Calculated properties

crystal & space group & system & method & remark & result & measured \\
\hline
cubic Tl₃LaO₆ & Ia3̄ & - & r²SCAN & - & calculated density 8.88 g/cm^3; energy relative to competing phases 79 meV per atom; cohesive energy 4.15 eV/atom & - \\
(012)-oriented monoclinic CoNi₃Ge₄ surface & P2₁/m & - & RPBE & on (012), O next to Ge, H to Co and Ni & RPBE dissociative adsorption energy of H₂O (adjacent fragments) -0.17 eV & - \\
tetragonal ZrSiO₄ & I4₁/amd & - & DD-RSH-CAM with spin-orbit coupling & - & calculated bandgap energy 8.08 eV & band gap 6.5 eV (body-centred tetragonal, approximate) \\
monoclinic Li₃MgAl₂ & P2₁/m & - & r2SCAN+rVV10 & - & calculated bandgap energy 0.00 eV & - \\
tetragonal ZnBeO₂ & I4̄2d & - & derived from HSE06, and from the study of self-trapping (r2SCAN, with the carrier's self-interaction removed), with any spin-orbit correction & - & calculated separation of the self-trapped hole level from the CBM (any SOC correction included in the gap) 3.66 eV & - \\
tetragonal RbTlS₄ & P4/nbm & - & r2SCAN+rVV10 & - & magnetic moment 0.00 μB/atom & - \\
chalcopyrite AgAlS₂ & I4̄2d & - & DD-RSH-CAM with spin-orbit coupling & - & calculated energy by which the lowest direct gap exceeds the band gap with the DD-RSH-CAM functional 0.00 eV & - \\
Ba3In2Sb4 & Pnnm & interstitial H & r2SCAN+rVV10, against HSE06's band edges & - & depth ΔE of the deepest defect level from the closer of Ec and Ev 0.11 eV; donor level below the CBM 0.11 eV; acceptor charge transition level referenced to the VBM 0.36 eV; formation energy of H_i⁺ at the VBM 0.96 eV & - \\
orthorhombic LaZn₃Ge & Cmcm & - & GGA-PBEsol & - & shear modulus of elasticity 43 GPa; Young modulus 111 GPa & - \\
tetragonal LaPr₃Co₈Sb₈ & P4/mmm & - & r²SCAN & - & calculated density 8.22 g/cm^3; energy relative to competing phases 170 meV per atom; electronic density of states at the Fermi level N(EF) 0.39 per eV per atom & - \\
sulvanite-type Cu₃VTe₄ & - & - & the study of doping limits (r2SCAN, against HSE06's band edges) & - & depth of the n-type pinning level below the bottom of the conduction band -0.15 eV; EF − EV at the p-type doping limit -0.31 eV; doping limit (lesser of n-type and p-type) -0.31 eV & - \\
(100)-oriented orthorhombic NiPdTe surface & Pnma & spin-restricted & GGA-PBEsol & - & work function Φ 4.63 eV & - \\
PrAuGa2 & R-3m & - & r²SCAN & - & E_f -0.63 eV/atom & - \\
InRe4C14O14I3 & P-1 & - & r2SCAN+rVV10 & - & shear modulus of elasticity 3 GPa; Young modulus 7 GPa & - \\
(101̄2)-oriented ε-NbN surface & P6₃/mmc & - & r²SCAN & - & surface energy γ 1.75 J m⁻² & - \\
ferrotapiolite (FeTa₂O₆) & - & - & HSE & - & calculated minimum direct band gap 2.54 eV; calculated band-gap energy (incl. SOC) 2.48 eV & - \\